orthorhombic ordered Sb2Te0.5Se2.5 in Pmn2_1, start: r²SCAN, carriers: electrons by G0W0 from r2SCAN, with spin-orbit coupling where it matters, averaged at 300 K, over all directions => average electron effective mass m_e* from G0W0 0.38 m0